Calculations on an adsorbed nitrogen atom on TiSi(210) with Si termination (unit cell with b < c < a) with optB88-vdW//rev-vdW-DF2 (remark: the same calculation in rev-vdW-DF2 missed its lab check) yield a ΔE_f [NH3(g)/H2(g) reference] of -0.47 eV. With r2SCAN, we obtain for substitutional C on Si sites at the Σ11 (113)[1-10] symmetric tilt grain boundary of fluorite-type CoSi2 (solute at the Si site with the most free volume, 1 atom per 0.94 nm²) (remark: not checked against measurements) a bulk-to-segregation-site energy difference for the solute, substitutional in bulk CoSi2 as reference (negative = exothermic segregation) of 0.05 eV. Calculations on the N(O)–C(O) complex in HfZrO4 (No. 7) (atomically ordered alloy, global-minimum geometry for each charge state q) with DD-r²SCAN (remark: not checked against measurements) yield a lowest diagonal component of the elastic dipole tensor in its principal axes, for charge state +3 and a Fermi level at the valence band edge (positive if it swells the crystal) of 1.1 eV, a P_2 (principal elastic dipole components ordered P_1 ≤ P_2 ≤ P_3, positive = expansive), q = +3, E_F = E_VBM of 13.6 eV and a maximum eigenvalue of the elastic dipole tensor P_ij for q = +3 and E_F = E_VBM (positive = expansive) of 15.9 eV. With HSE06-D3(BJ)//r²SCAN+rVV10, we obtain for the reaction [C2H5O]* + Ru(EtCp)2 → EtCp* + [C2H5O]Ru(EtCp) (Ru(EtCp)2 = bis(ethylcyclopentadienyl)ruthenium) at a full inhibitor layer of ethanol (bound by EtOH + OH* → C2H5O* + H2O; 4.7 per nm²), less one molecule per cell, on amorphous Ta2O5 with 4.7 OH per nm² (1.27 nm² cell) (remark: not checked against measurements; one patch of a glass that a learned potential made; the slab has a lower form) a ΔE_r for non-interacting reactants going to non-interacting products of 2.63 eV. With r²SCAN+rVV10, we obtain for the reaction B-C + HF → B-F + H-C of one molecule with one B-C bond in amorphous SiBCN containing 8 atomic percent hydrogen (modeled as Si28B24N54C8H10) (for one typical 1.78 Å bond joining the target B (neighbors: 3 N, 1 C) to the leaving C (neighbors: 3 B, 1 Si, angles to this bond 81°, 94° and 122°)) (remark: the glass is a bond-switching model; this glass's gap and easiest reactions may be those of defects) a calculated band gap E_g at Γ of the pristine host (no molecule present) of 2.25 eV. With r²SCAN-D4/SMD//B3LYP-D4, we obtain for the process HF + SiH2(OH)(GeH3) → SiH2F(OH) + GeH4 in the aqueous phase (undissociated solutes at 1 mol L⁻¹ in pure water, no explicit solvent molecules) (remark: checked against only a few measurements; the continuum hydrates HF too weakly) a reaction free energy at 25 °C of -133.3 kJ mol⁻¹. With RPBE//rev-vdW-DF2, we obtain for the reaction Ir(acac)(CO)2(g) + 5/2 H2(g) → Ir(s) + 4 CO(g) + 3 CH4(g) (acac: acetylacetonate) (remark: this method missed its lab check, putting depositions too far uphill) a reaction energy (electronic) of 0.50 eV, a reaction free energy ΔG(T = 200 °C, p_i = 1 bar for each gas) of -2.16 eV, a reaction free energy ΔG(T = 300 °C, p_i = 1 bar for each gas) of -2.71 eV and a reaction free energy ΔG(T = 400 °C, p_i = 1 bar for each gas) of -3.25 eV. Calculations on an adsorbed H atom on Co/Si-terminated CoSi(100) in the presence of preadsorbed Si (12.8 atoms nm⁻²) (supercell area of 1.17 nm²) with RPBE//rev-vdW-DF2 (remark: the same calculation in rev-vdW-DF2 missed its lab check on clean surfaces; the surface itself rearranges) yield a formation energy relative to H2(g) of -0.11 eV and a ΔE_ads relative to the clean surface (positive = weaker adsorption) of 0.01 eV. Calculations on Ge-Cl bond breaking in Ge(OH)3-Cl (etch species: HF2⁻, solvent: water) (3 additional explicit water molecules, 1 M etchant, associative mechanism) with PBE0-D3(BJ)/SMD//B3LYP-D4 (remark: this method missed its lab check; the change with temperature is unreliable) yield a log₁₀(k_TST/s⁻¹) per bond (80 °C, [etchant] = 1 M) of 7.9. Calculations on the gas-phase dissociative electron attachment e⁻ + CF3CH2I → CH2ICF2 + F⁻ (parent molecule: 1,1,1-trifluoro-2-iodoethane) with r²SCAN-D4//ωB97X-D3(BJ) (remark: not checked against measurements) yield a thermodynamic threshold energy at 0 K of 1.68 eV. With ωB97M-V//ωB97X-D3(BJ), we obtain for gaseous Nb(NtBu)H (name: (tert-butylimido)hydridoniobium) (remark: a ground state's spin is unsure) a niobium 4d content of the orbital containing the added electron in the relaxed negative ion of 65 %, a niobium 5s content of the orbital containing the added electron in the relaxed negative ion of 14 %, a nitrogen 2p content of the orbital containing the added electron in the relaxed negative ion of 5 %, a hydrogen 1s content of the orbital containing the added electron in the relaxed negative ion of 5 %, a proportion of the added electron's orbital lying outside the occupied shells of the free atoms at the optimized anion geometry of 11 % and an RMS orbital radius of the additional electron in the relaxed negative ion of 1.8 angstrom. Calculations on a Si atom (bonded to 1 H at 1.62 Å, 2 Si at 2.34 Å and 1 Ge at 2.37 Å; bonded to the added H; 4.9 Å into the Si0.75Ge0.25 from the interface) at interstitial H (charge +1; 3.8 Å into the Si0.75Ge0.25 from the interface) in a stack of SiO2/Si0.75Ge0.25(001) strained to Si with HSE06 (remark: one small model of the interface; the alloy is an ordered stand-in) yield a ground-state intrinsic atomic orbital charge q_IAO of Si of 0.25 e. With HSE06 ΔSCF on r²SCAN+rVV10 geometries, we obtain for a surface Hf atom (bonded to 6 O and H; 0.8 Å below the adsorbate-free surface's top heavy atom; one of 2 alike) beside reacted trisilylamine (split into SiH3 (on O) and H6NSi2 (on Hf)) on bare (-111) surface of monoclinic HfO2 (θ = 0.76 nm⁻²) (remark: its lab check passed, but had no case like this; other products may be lower; less sure for a transition metal in a compound) a XPS chemical shift of Hf 4f7/2 from the substrate component of -0.14 eV. With r²SCAN on r²SCAN+rVV10 geometries, we obtain for one Kr atom in Si2N2O glass (guest in the ring of 5 Si, 4 N and 1 O forming one cell's bottleneck, centered 2.04 Å from the nearest atom of the guest-free glass, with a closest Kr–Si contact of 2.46 Å) (remark: not checked against measurements; a learned potential made the glass) a bottleneck energy of the easiest permeation path through the glass, relative to the permeant in vacuum of 6.95 eV and a migration barrier from the lowest-energy site to the highest saddle point on the most favorable path through the glass of 5.61 eV. Calculations on CaCd2 (No. 74) (structure optimized with r2SCAN, axes chosen so that c > b > a) with HSE06 + Boltzmann transport with a constant mean free path (remark: the same calculation in r2SCAN missed its lab check; a component's sign depends on the scattering that is assumed) yield an ordinary Hall effect (OHE) coefficient in a weak a-axis magnetic field at 295 K (negative for electrons) of 0.694 ×10⁻¹⁰ m³/C, a low-field Hall coefficient R_0 for H ∥ b at T = 295 K of 0.268 ×10⁻¹⁰ m³/C, a R_H (ordinary, B → 0, B ∥ c, T = 295 K, negative if electron-like) of -0.406 ×10⁻¹⁰ m³/C and an orientation-averaged normal Hall coefficient at 295 K (low field, negative for n-type conduction) of 0.185 ×10⁻¹⁰ m³/C. With B3LYP-D4/C-PCM, we obtain for the first transition state for Nb-O bond cleavage by HF with H3O⁺ in the Nb2O5 cluster model NbO(OH)2-ONbO(OH)2 in water (3 further explicit waters, etchant at 1 mol/L, its parts already together, a path on which the metal first binds the new group; at this point: Nb-F forms and H transfer) a Nb-O bond distance (bond to the leaving group) of 2.102 angstrom, a magnitude of the imaginary frequency ν‡ of 698 cm^-1, a Nb···F distance for the bond being formed of 2.453 angstrom and a ∠(forming bond, bond to LG) of 59 deg.